Calculated properties

| compound | space group | case | theory | remark | result |
|---|---|---|---|---|---|
| Cu4Ge2S2Te3Se | P1 | - | DFT (r2SCAN) | - | mean distance from Te to its 4 nearest neighbours 2.566 Å |
| RhNi4(110) slab | I4/mmm | slab thickness = 7.2 Å | optPBE-vdW | - | density of states within about 0.2 eV of the Fermi level 1.713 states/eV per atom; spin polarisation near the Fermi level -57.26 %; largest spin moment on one atom 0.829 μB |
| FeAl6 | Cmcm | Si at the Al position (Si(Al)) (site 1 of 3), 1 of 24 replaced | DFT (PBEsol) | - | density of states within about 0.4 eV of the Fermi level 0.337 states/eV per atom |
| La2SeF2Cl2 | R-3m | - | MS-PBEl | - | calculated smallest direct gap 3.065 eV |
| GeSi2C3 | Cm | neutral C vacancy (V(C)) (site 3 of 3), calculated in a cell of 54 atoms | hybrid DFT (HSE06) | doubtful: the result may have an error that comes from the set-up or the analysis | mean outward shift of the defect site's first shell of neighbours -0.153 Å |
| ordered Ga0.4Al0.6As0.2Sb0.8 | Cm | - | DFT (r2SCAN) | - | hole mass (harmonic mean over directions) 0.155 m_e |
| Pd2Se3 | Cmcm | two-dimensional (2D) nanosheet, layer count 2 | HSEsol | - | ionization potential 5.54 eV |
| Co2Zn2Ga(100) slab | P4/mbm | slab thickness = 5.9 Å | PET-OMat-S (machine-learned potential) | - | surface energy 1.60 J/m² |
| ZrTi3Pd12 | P-3m1 | - | hybrid DFT (HSE06) | - | volume 15.0 Å³ per atom |
| NbNiAl2 | I-4m2 | Cd at the Al position (Cd(Al)) (site 2 of 2), 25% Cd substitution | PBEsol+DMFT | - | largest lasting moment of a d shell in the paramagnet 0.166 μB; largest instantaneous moment of a d shell 1.774 μB |
| EuHfS3 | Pnma | (100) surface, 14.1 Å film | hybrid DFT (HSE06) | doubtful | calculated band gap 1.13 eV |
| Cs2Al2P2O9 | P-1 | Zn substituting for Al, 1 in 4 | DFT (r2SCAN) | - | net spin moment of the cell 1 μB; largest spin moment on one atom 0.269 μB |